1. amorphous SiO2 with 4.1 OH per nm², carrying the product of O-H* + RuCpEt(CO)2 → O-Ru(C5H5)(CO)2* + C2H6, reaction Ru(C5H5)(CO)2* + H2 → RuH(CO)2* + CpH, 1.45 nm² surface unit cell, gas-phase pressure of 10 Pa: transition-state theory on rev-vdW-DF2//r²SCAN+rVV10 (remark: not checked against measurements; one patch of a glass that a learned potential made; other bonds change too; the precursor's own reaction is doubtful; the slab has a lower form; with estimated vibrations) log10(net TOF / s⁻¹) at 150 °C, without competing reactions -17.6, log10(net TOF / s⁻¹) at 250 °C, without competing reactions -13.6, log10(net TOF / s⁻¹) at 350 °C, without competing reactions -10.8, log10(net TOF / s⁻¹) at 450 °C, without competing reactions -8.7
2. amorphous Ta2O5 with 4.7 OH per nm², reaction O-H* + MoCl5 → O-MoCl4* + HCl at a full inhibitor layer of ethanol (bound by EtOH + OH* → C2H5O* + H2O; 4.7 per nm²), less one molecule per cell,, 1.27 nm² cell, gas at 10 Pa: transition-state theory on r²SCAN+rVV10 (remark: not checked against measurements; a surface atom is drawn up, over an unknown barrier; from a constrained structure, not a true saddle; one patch of a glass that a learned potential made; the slab has a lower form; the top may be a constrained point on the way into the layer; with estimated vibrations) log10(net TOF / s⁻¹) at 250 °C, without competing reactions 0.0, log10(net TOF / s⁻¹) at 400 °C, without competing reactions 0.0, log10(net TOF / s⁻¹) at 550 °C, without competing reactions 0.0
3. bare TiN(100), reaction Mo(cht)(CO)3 → Mo(cht)(CO)2* + CO* (Mo(cht)(CO)3 = tricarbonyl(cycloheptatriene)molybdenum) at a full inhibitor layer of acetic acid (bound by AcOH → C2H3O2* + ½ H2; 5.6 per nm²), less one molecule per cell,, 1.78 nm² cell, gas at 10 Pa: transition-state theory on rev-vdW-DF2//r²SCAN+rVV10 (remark: not checked against measurements; a higher saddle may lie on the way; from a constrained structure, not a true saddle; its electronic state is in doubt; the product can fall back, so it assumes a further step that takes 1 s; with estimated vibrations) log10(net TOF / s⁻¹) at 150 °C, without competing reactions -16.6, log10(net TOF / s⁻¹) at 250 °C, without competing reactions -16.4, log10(net TOF / s⁻¹) at 350 °C, without competing reactions -16.2
4. bare W(110), reaction Ru(tmm)(CO)3 → Ru(tmm)(CO)3* (between the inhibitors; Ru(tmm)(CO)3 = tricarbonyl(trimethylenemethane)ruthenium) at a full inhibitor layer of (dimethylamino)trimethylsilane (bound by SiMe3(NMe2) → SiC5H14N* + ½ H2; 2.0 per nm²), 1.48 nm² cell, gas at 10 Pa: transition-state theory on rev-vdW-DF2//r²SCAN+rVV10 (remark: not checked against measurements; from a constrained structure, not a true saddle; the top may be a constrained point on the way into the layer; with estimated vibrations) log10(net TOF / s⁻¹) at 150 °C, without competing reactions -18.8, log10(net TOF / s⁻¹) at 250 °C, without competing reactions -15.5, log10(net TOF / s⁻¹) at 350 °C, without competing reactions -13.3
5. clean (0001) surface of ruthenium, reaction Ru(tmm)(CO)3 → Ru(tmm)(CO)2* + CO* (Ru(tmm)(CO)3 = tricarbonyl(trimethylenemethane)ruthenium) at a full inhibitor layer of trimethoxy(propyl)silane (bound by Si(nPr)(OMe)3 → SiC6H15O3* + ½ H2; 1.9 per nm²), 1.57 nm² surface unit cell, gas-phase pressure of 10 Pa: transition-state theory on rev-vdW-DF2//r²SCAN+rVV10 (remark: not checked against measurements; from a constrained structure, not a true saddle; the inhibitors move aside, over an unknown barrier; the top may be a constrained point on the way into the layer; with estimated vibrations) log10(net TOF / s⁻¹) at 150 °C, without competing reactions -12.7, log10(net TOF / s⁻¹) at 250 °C, without competing reactions -10.6, log10(net TOF / s⁻¹) at 350 °C, without competing reactions -9.1
6. β-Si3N4(0001) with 6.0 OH and 6.0 NH per nm², reaction Ru(dmbd)(CO)3 → Ru(dmbd)(CO)2* + CO (Ru(dmbd)(CO)3 = tricarbonyl(2,3-dimethylbutadiene)ruthenium), 1.50 nm² cell, gas at 10 Pa: transition-state theory on HSE06-D3(BJ)//r²SCAN+rVV10 (remark: r2SCAN+rVV10 missed its lab check on sticking probabilities; the slab has a lower form; with estimated vibrations) log10(net TOF / s⁻¹) at 150 °C, without competing reactions -12.4, log10(net TOF / s⁻¹) at 250 °C, without competing reactions -10.3, log10(net TOF / s⁻¹) at 350 °C, without competing reactions -8.8, log10(net TOF / s⁻¹) at 450 °C, without competing reactions -7.7
7. amorphous Al2O3 with 7.2 OH per nm², reaction [C2H5O]* + MoO2Cl2 → Cl* + [C2H5O]MoO2Cl at a full inhibitor layer of ethanol (bound by EtOH + OH* → C2H5O* + H2O; 5.4 per nm²), less one molecule per cell,, 1.11 nm² cell, gas at 10 Pa: transition-state theory on optB88-vdW//r²SCAN+rVV10 (remark: not checked against measurements; one patch of a glass that a learned potential made; the slab has a lower form; with estimated vibrations) log10(net TOF / s⁻¹) at 250 °C, without competing reactions 3.8, log10(net TOF / s⁻¹) at 400 °C, without competing reactions 2.8, log10(net TOF / s⁻¹) at 550 °C, without competing reactions 2.1
8. a-HfO2 (6.7 OH/nm²), reaction O-H* + Hf(OtBu)4 → O-Hf(OtBu)3* + tBuOH (Hf(OtBu)4 = tetrakis(tert-butoxo)hafnium) at a full inhibitor layer of (dimethylamino)trimethylsilane (bound by SiMe3(NMe2) + H* → SiC3H9* + C2H7N; 2.5 per nm²), less one molecule per cell,, 1.19 nm² surface unit cell, gas-phase pressure of 10 Pa: transition-state theory on r²SCAN+rVV10 (remark: not checked against measurements; crowded by its periodic images; one patch of a glass that a learned potential made; with estimated vibrations) log10(net TOF / s⁻¹) at 150 °C, without competing reactions -10.2, log10(net TOF / s⁻¹) at 250 °C, without competing reactions -9.6, log10(net TOF / s⁻¹) at 350 °C, without competing reactions -9.2
9. clean (110) surface of molybdenum, reaction MoCp2H2 → C10H11Mo* + H* (by C-H scission; MoCp2H2 = bis(cyclopentadienyl)dihydridomolybdenum), 1.12 nm² surface unit cell, gas-phase pressure of 10 Pa: transition-state theory on optB88-vdW//r²SCAN+rVV10 (remark: r2SCAN+rVV10 missed its lab check on sticking probabilities; assumes that the H is carried off; the adsorbed molecule has a nearly broken bond; with estimated vibrations) log10(net TOF / s⁻¹) at 150 °C, without competing reactions 4.2, log10(net TOF / s⁻¹) at 250 °C, without competing reactions 4.2, log10(net TOF / s⁻¹) at 350 °C, without competing reactions 4.1, log10(net TOF / s⁻¹) at 450 °C, without competing reactions 4.1
10. clean (111) surface of copper, reaction HfCp(NMe2)3 → C11H22HfN3* + H* (by C-H scission; HfCp(NMe2)3 = (cyclopentadienyl)tris(dimethylamido)hafnium) at a full inhibitor layer of ethanol (bound by EtOH → C2H5O* + ½ H2; 4.7 per nm²), less one molecule per cell,, 1.48 nm² surface unit cell, gas-phase pressure of 10 Pa: transition-state theory on r²SCAN+rVV10 (remark: not checked against measurements; assumes that the H is carried off; the inhibitors move aside, over an unknown barrier; with estimated vibrations) log10(net TOF / s⁻¹) at 150 °C, without competing reactions -6.1, log10(net TOF / s⁻¹) at 250 °C, without competing reactions -5.5, log10(net TOF / s⁻¹) at 350 °C, without competing reactions -5.0